Relaxed structures from a DFT study of a recoiling N atom in Si2N2O; sinoite structure, axes c < b < a, bonded to 3 Si, 200-atom cell at 0 K, 35° from pointing at a bonded neighbour, on a line that passes 1.0 Å from the Si atom 1.4 Å ahead

They can include metastable forms, forms that only their symmetry keeps from distorting, and reference structures, such as a clean host or a free molecule. Many lattices were held, and may come from another functional. Learned potentials proposed many of the starting structures, and made any amorphous part.

A supercell after a recoil (80 N, 40 O and 80 Si atoms), relaxed in r2SCAN:
200
Lattice="8.8825 -5.4931 9.7056 -13.3237 2.7465 4.8528 0 -10.9861 -9.7056" pbc="T T T"
O 0.024 -9.833 -7.607
Si -1.547 -10.181 -7.35
N -1.934 -10.323 -5.689
N 1.946 -10.304 -5.66
N -2.457 -7.568 -5.682
O 0.042 -6.672 -5.193
O -0.043 -12.103 -5.107
O -4.401 -9.365 -5.149
Si 1.517 -11.803 -4.892
Si -5.962 -9.059 -4.929
Si -2.816 -9.078 -4.917
Si -1.527 -6.333 -4.936
Si -1.688 -11.834 -4.847
N -6.349 -8.947 -3.253
N -1.888 -6.181 -3.263
N 1.946 -11.66 -3.224
N -11.346 -8.922 -3.25
N -2.441 -8.929 -3.241
N 2.603 -8.934 -3.235
N -10.794 -6.186 -3.241
N -6.913 -6.194 -3.244
N -1.729 -11.641 -3.105
O 4.458 -12.575 -2.77
O -8.862 -9.973 -2.77
O -4.397 -7.105 -2.773
O 0.09 -9.67 -2.694
O 0.055 -4.303 -2.739
Si 2.885 -12.902 -2.49
Si -7.289 -10.144 -2.503
Si 1.627 -10.138 -2.474
Si -11.734 -7.414 -2.482
Si -5.962 -7.415 -2.494
Si -2.817 -7.421 -2.501
Si -7.288 -4.675 -2.495
Si -1.516 -4.67 -2.52
Si -1.457 -10.116 -2.441
N -6.901 -10.329 -0.857
N -1.893 -4.829 -0.858
N -2.471 -2.068 -0.864
N 2.555 -13.057 -0.806
N 6.39 -13.052 -0.831
N -1.849 -10.266 -0.771
N 1.98 -10.312 -0.8
N -6.335 -7.57 -0.826
N -2.479 -7.553 -0.819
N 2.556 -7.564 -0.81
N -10.767 -4.817 -0.81
N -6.93 -4.819 -0.817
N 2.008 -4.824 -0.814
O -8.849 -6.703 -0.363
O -4.415 -3.938 -0.403
O 0.051 -1.192 -0.375
O 4.479 -14.936 -0.34
O 0.042 -12.177 -0.321
O -4.397 -9.42 -0.324
O 4.475 -9.443 -0.323
O 0.036 -6.66 -0.338
Si 2.916 -14.575 -0.064
Si 6.048 -14.574 -0.082
Si -1.53 -11.817 -0.078
Si 1.604 -11.825 -0.062
Si -5.958 -9.077 -0.074
Si -2.826 -9.063 -0.052
Si 2.913 -9.079 -0.054
Si -10.412 -6.339 -0.067
Si -7.291 -6.335 -0.076
Si -1.536 -6.322 -0.067
Si 1.605 -6.334 -0.064
Si -11.716 -3.586 -0.062
Si -5.97 -3.587 -0.079
Si -2.841 -3.6 -0.141
Si -1.517 -0.825 -0.134
N -2.495 -3.465 1.515
N -1.905 -0.667 1.517
N 2.564 -14.431 1.622
N 6.412 -14.421 1.591
N -6.923 -11.664 1.582
N -1.884 -11.676 1.609
N 1.964 -11.675 1.616
N 6.978 -11.666 1.595
N -6.359 -8.93 1.589
N -2.488 -8.926 1.625
N 2.553 -8.926 1.622
N -6.938 -6.183 1.601
N -1.917 -6.184 1.605
N 1.939 -6.183 1.617
N -11.363 -3.442 1.617
N -6.311 -3.44 1.607
N 2.465 -3.438 1.626
N -10.75 -0.697 1.624
N -6.913 -0.695 1.618
O -4.399 -12.568 2.066
O 4.479 -12.552 2.124
O 0.035 -9.8 2.118
O -4.423 -7.077 2.084
O 4.46 -7.037 2.123
O -8.842 -4.274 2.103
O -0.021 -4.33 2.13
O -4.392 -1.567 2.113
Si -2.815 -1.936 2.205
Si -2.829 -12.908 2.348
Si -5.987 -7.414 2.348
Si 2.91 -12.904 2.362
Si 6.052 -12.913 2.353
Si -7.298 -10.158 2.351
Si -1.536 -10.16 2.361
Si 1.6 -10.159 2.364
Si -2.853 -7.412 2.368
Si 2.888 -7.406 2.372
Si -10.403 -4.664 2.364
Si -7.283 -4.662 2.35
Si -1.599 -4.668 2.388
Si 1.539 -4.679 2.377
Si -11.702 -1.922 2.366
Si -5.956 -1.921 2.36
Si -7.263 0.817 2.37
N -2.214 -2.198 3.778
N -2.477 -13.056 4.028
N 2.524 -13.057 4.033
N -1.901 -10.307 4.038
N 1.961 -10.31 4.04
N 6.974 -10.313 4.019
N -6.341 -7.563 4.023
N -2.505 -7.561 4.044
N 2.514 -7.556 4.044
N 6.409 -7.566 4.015
N -6.954 -4.812 4.03
N 1.932 -4.816 4.046
N -6.36 -2.079 4.037
N 2.482 -2.052 4.049
N -10.751 0.669 4.048
N -1.986 -4.804 4.053
N -6.886 0.659 4.064
O 0.024 -12.17 4.542
O -4.418 -9.443 4.515
O 4.464 -9.4 4.516
O -0.008 -6.657 4.524
O -4.445 -4.03 4.502
O 4.429 -3.88 4.517
O -8.814 -1.185 4.749
Si -1.547 -11.819 4.789
Si 1.591 -11.82 4.787
Si -5.981 -9.079 4.775
Si -2.851 -9.077 4.788
Si 2.893 -9.069 4.787
Si 6.039 -9.081 4.769
Si -7.285 -6.332 4.774
Si -1.585 -6.297 4.787
Si 1.558 -6.328 4.797
Si -5.976 -3.601 4.761
Si 2.85 -3.568 4.794
Si -2.927 -3.461 4.829
Si -10.421 -0.838 4.828
Si -7.235 -0.84 4.834
Si -11.71 1.909 4.777
N -3.322 -1.64 4.857
N 6.418 -8.927 6.436
N -6.912 -6.16 6.448
N 6.967 -6.165 6.426
N -6.363 -3.391 6.443
N -2.495 -8.938 6.469
N 2.535 -8.934 6.464
N -1.896 -6.197 6.478
N 1.945 -6.186 6.47
N -2.494 -3.464 6.513
N 2.517 -3.432 6.471
O 0.027 -9.837 6.941
O 4.465 -7.076 6.928
O -4.409 -7.058 6.971
O 0.022 -4.329 6.984
O -4.425 -1.452 7.067
Si -1.545 -10.166 7.214
Si -5.977 -7.409 7.202
Si -2.84 -7.418 7.222
Si 2.897 -7.416 7.209
Si 6.037 -7.412 7.176
Si -7.3 -4.658 7.206
Si -1.548 -4.683 7.231
Si 1.585 -4.671 7.226
Si -5.942 -1.921 7.214
Si -2.804 -1.881 7.151
Si -10.479 0.803 7.232
N 6.997 -4.8 8.842
N -6.425 -2.069 8.847
N -2.474 -7.565 8.899
N 2.547 -7.562 8.889
N -1.904 -4.822 8.91
N 1.965 -4.819 8.9
N -2.479 -2.05 8.875
O 0.036 -6.685 9.383
O -4.419 -3.872 9.36
Si -1.532 -6.331 9.647
Si 1.602 -6.333 9.643
Si -5.991 -3.58 9.613
Si -2.834 -3.556 9.622
Si -7.326 -0.833 9.633
N -2.471 -3.442 11.311
O 0.053 -4.314 11.854
Si -5.969 -1.909 12.029
Si -1.525 -4.668 12.069

A supercell after a recoil (80 N, 40 O and 80 Si atoms), relaxed in r2SCAN:
200
Lattice="8.8825 -5.4931 9.7056 -13.3237 2.7465 4.8528 0 -10.9861 -9.7056" pbc="T T T"
O 0.043 -9.816 -7.603
Si -1.527 -10.166 -7.346
N -1.88 -10.316 -5.672
N 1.982 -10.305 -5.671
N -2.464 -7.569 -5.669
O 0.065 -12.175 -5.243
O -4.393 -9.413 -5.19
O 0.044 -6.684 -5.189
Si -1.496 -11.83 -4.915
Si 1.616 -11.82 -4.925
Si -5.954 -9.078 -4.928
Si -2.818 -9.088 -4.918
Si -1.524 -6.335 -4.921
N -6.331 -8.955 -3.251
N -1.759 -11.695 -3.233
N 1.965 -11.677 -3.246
N -11.344 -8.925 -3.246
N -2.45 -8.943 -3.247
N 2.588 -8.934 -3.243
N -10.773 -6.182 -3.247
N -6.907 -6.199 -3.243
N -1.884 -6.188 -3.244
O -8.848 -9.899 -2.797
O -4.393 -7.104 -2.772
O 4.477 -12.554 -2.746
O 0.073 -9.753 -2.735
O 0.041 -4.313 -2.737
Si 2.908 -12.911 -2.493
Si -1.487 -10.171 -2.498
Si 1.626 -10.156 -2.492
Si -7.289 -10.132 -2.483
Si -11.713 -7.411 -2.491
Si -5.957 -7.427 -2.496
Si -2.818 -7.433 -2.5
Si -7.269 -4.679 -2.491
Si -1.528 -4.672 -2.492
N 2.554 -13.063 -0.815
N 6.407 -13.059 -0.82
N -6.912 -10.331 -0.84
N -1.867 -10.309 -0.821
N 1.987 -10.319 -0.817
N -6.326 -7.579 -0.824
N -2.478 -7.568 -0.82
N 2.544 -7.568 -0.816
N -10.761 -4.815 -0.817
N -6.907 -4.825 -0.816
N -1.896 -4.818 -0.818
N 1.972 -4.827 -0.819
N -2.472 -2.071 -0.819
O -8.833 -6.693 -0.352
O 4.481 -14.926 -0.33
O 0.047 -12.178 -0.33
O -4.397 -9.446 -0.333
O 4.483 -9.414 -0.324
O 0.029 -6.676 -0.326
O -4.404 -3.937 -0.341
O 0.036 -1.184 -0.326
Si 2.915 -14.576 -0.066
Si 6.049 -14.573 -0.066
Si -1.527 -11.835 -0.08
Si 1.609 -11.828 -0.068
Si -5.957 -9.093 -0.071
Si -2.825 -9.091 -0.076
Si 2.914 -9.08 -0.063
Si -10.395 -6.33 -0.07
Si -7.269 -6.34 -0.07
Si -1.541 -6.333 -0.066
Si 1.597 -6.339 -0.065
Si -11.713 -3.587 -0.069
Si -5.967 -3.588 -0.066
Si -2.837 -3.584 -0.068
Si -1.533 -0.838 -0.068
N 2.557 -14.429 1.616
N 6.412 -14.423 1.608
N -6.921 -11.679 1.602
N -1.883 -11.68 1.604
N 1.968 -11.682 1.611
N 6.989 -11.673 1.609
N -6.338 -8.937 1.598
N -2.474 -8.935 1.603
N 2.547 -8.937 1.611
N -6.919 -6.186 1.607
N -1.909 -6.186 1.607
N 1.952 -6.191 1.612
N -11.355 -3.441 1.609
N -6.322 -3.437 1.613
N -2.489 -3.435 1.608
N 2.504 -3.442 1.613
N -10.768 -0.693 1.61
N -6.923 -0.693 1.616
N -1.895 -0.689 1.604
O 4.483 -12.557 2.117
O -4.404 -12.548 2.11
O 0.039 -9.811 2.115
O -4.41 -7.078 2.105
O 4.46 -7.07 2.121
O -8.836 -4.297 2.124
O 0.014 -4.336 2.108
O -4.403 -1.557 2.136
Si -2.833 -12.907 2.352
Si 2.915 -12.909 2.362
Si 6.053 -12.91 2.364
Si -7.28 -10.165 2.359
Si -1.531 -10.167 2.355
Si 1.605 -10.168 2.362
Si -5.977 -7.421 2.359
Si -2.84 -7.424 2.359
Si 2.894 -7.423 2.366
Si -10.404 -4.667 2.363
Si -7.269 -4.668 2.366
Si -1.558 -4.672 2.367
Si 1.577 -4.683 2.368
Si -11.715 -1.925 2.357
Si -5.968 -1.921 2.363
Si -2.829 -1.92 2.371
Si -7.278 0.825 2.36
N -2.472 -13.058 4.031
N 2.544 -13.065 4.037
N -1.895 -10.312 4.033
N 1.969 -10.318 4.038
N 6.99 -10.313 4.037
N -6.339 -7.567 4.033
N -2.479 -7.567 4.035
N 2.533 -7.57 4.041
N 6.403 -7.568 4.038
N -6.903 -4.814 4.039
N -1.918 -4.819 4.038
N 1.955 -4.819 4.04
N -6.358 -2.067 4.042
N -2.444 -2.072 4.034
N 2.572 -2.066 4.038
N -10.784 0.672 4.035
N -6.914 0.669 4.051
O 0.036 -12.178 4.528
O -4.407 -9.43 4.524
O 4.475 -9.428 4.521
O 0.026 -6.677 4.522
O -4.409 -3.909 4.534
O 4.472 -3.943 4.506
O -8.859 -1.177 4.614
Si -1.533 -11.824 4.782
Si 1.603 -11.829 4.786
Si -5.974 -9.079 4.787
Si -2.838 -9.08 4.786
Si 2.908 -9.082 4.788
Si 6.044 -9.083 4.786
Si -7.271 -6.326 4.789
Si -1.544 -6.327 4.788
Si 1.593 -6.335 4.792
Si -5.971 -3.577 4.803
Si -2.836 -3.566 4.808
Si 2.906 -3.59 4.786
Si -10.448 -0.837 4.797
Si -7.294 -0.842 4.752
Si -11.721 1.913 4.784
O -6.966 -0.682 6.448
N -2.472 -8.929 6.462
N 2.555 -8.938 6.466
N 6.408 -8.934 6.461
N -6.912 -6.174 6.465
N -1.891 -6.181 6.465
N 1.968 -6.19 6.465
N 6.989 -6.182 6.459
N -6.391 -3.406 6.46
N -2.456 -3.425 6.466
N 2.555 -3.442 6.462
N -4.396 -1.398 6.819
O 0.046 -9.827 6.954
O -4.402 -7.065 6.964
O 4.48 -7.067 6.962
O 0.046 -4.327 6.968
Si -1.527 -10.161 7.211
Si -5.971 -7.412 7.215
Si -2.832 -7.412 7.214
Si 2.912 -7.42 7.216
Si 6.049 -7.417 7.211
Si -7.294 -4.663 7.22
Si -1.532 -4.655 7.211
Si 1.608 -4.674 7.217
Si -5.839 -1.956 7.23
Si -2.87 -1.867 7.182
Si -10.436 0.809 7.21
N -2.472 -7.565 8.89
N 2.547 -7.568 8.892
N -1.893 -4.816 8.889
N 1.973 -4.823 8.893
N 6.99 -4.817 8.885
N -6.361 -2.082 8.873
N -2.465 -2.069 8.879
O 0.036 -6.684 9.376
O -4.409 -3.933 9.374
Si -1.533 -6.327 9.634
Si 1.601 -6.336 9.64
Si -5.976 -3.589 9.635
Si -2.836 -3.57 9.621
Si -7.285 -0.858 9.636
N -2.482 -3.438 11.309
O 0.036 -4.313 11.838
Si -1.541 -4.666 12.062
Si -5.97 -1.922 12.063
